{"formula": "rhombohedral Ag4MgSb2", "sg": "R-3m, no. 166", "xc": "r²SCAN", "mean Bader charge on magnesium atoms [e]": 1.58, "mean Bader charge on silver atoms [e]": -0.02, "mean Bader charge on antimony atoms [e]": -0.76}
{"formula": "MgNi10P3", "sg": "Fm-3m", "xc": "r²SCAN", "mean Bader charge on magnesium atoms [e]": 1.61, "mean Bader charge on nickel atoms [e]": -0.04, "mean Bader charge on phosphorus atoms [e]": -0.39}
{"formula": "monoclinic CsP2S8Ti", "sg": "Cc, no. 9", "xc": "r2SCAN+rVV10", "mean Bader charge on cesium atoms [e]": 0.87, "mean Bader charge on titanium atoms [e]": 1.87, "mean Bader charge on phosphorus atoms [e]": 1.65, "mean Bader charge on sulfur atoms [e]": -0.76}
{"formula": "Y2O2Te", "sg": "I4/mmm", "xc": "r²SCAN", "mean Bader charge on yttrium atoms [e]": 2.13, "mean Bader charge on oxygen atoms [e]": -1.43, "mean Bader charge on tellurium atoms [e]": -1.40}